DFT results

formula	space group	method	result
Rb4P3Br3	Cm	HSE06@PBE	calculated minimum vertical band gap 2.767 eV
Ga5AlPAs5	Pm	PET-OMat-S (machine-learned potential)	lowest optical phonon frequency at Γ (imaginary shown as negative) 53.80 cm^-1